Calculated properties

gaseous Zn(GeH3)Cl (name: chloro(germyl)zinc) was studied in ωB97X-D3(BJ), where its Zn-Ge distance equals 2.364 Å, its Zn-Cl distance equals 2.114 Å and its Cl-Zn-Ge angle equals 180 degrees.